r2SCAN meta-GGA gives the (001) RuZr<sub>6</sub>O surface in P-1, no. 2 a specific surface energy of 1.8 J/m2. r2SCAN meta-GGA gives the (11-3) MoVTi<sub>3</sub> surface in C2/m, no. 12 a specific surface energy of 2.1 J/m2. r2SCAN meta-GGA gives the (0001) Hf<sub>5</sub>N<sub>4</sub> surface in R-3m, no. 166 a specific surface energy of 2.2 J/m2. r²SCAN+rVV10 gives the (20-1) As<sub>4</sub>S<sub>4</sub> surface in C2/c, no. 15 a specific surface energy of 0.2 J/m2. r2SCAN meta-GGA predicts that the (010) surface of YBi3Ta12O36 in Cm has a specific surface energy of 0.9 J/m2. r2SCAN meta-GGA gives the (11-20) AlCuHo surface in P-62m, no. 189 a specific surface energy of 1.5 J/m2. r2SCAN meta-GGA predicts that the (221) Cu<sub>2</sub>Mg<sub>4</sub>La surface in P4<sub>2</sub>/mnm, no. 136 has a specific surface energy of 0.9 J/m2. r²SCAN+rVV10 gives the (1-11) CuZr<sub>6</sub>O surface in P-1, no. 2 a specific surface energy of 1.9 J/m2. r²SCAN+rVV10 predicts that the (111) surface of ScZr2Si2 in P4/mbm has a specific surface energy of 2.1 J/m2. r²SCAN+rVV10 predicts that the (11-20) SnIn<sub>2</sub>Te surface in R3m, no. 160 has a specific surface energy of 0.4 J/m2. r2SCAN meta-GGA gives the (100) surface of Tl2ZnSnTe4 in I-42m a specific surface energy of 0.2 J/m2. r2SCAN meta-GGA gives the (21-31) surface of SrAg5 in P6/mmm a specific surface energy of 0.9 J/m2.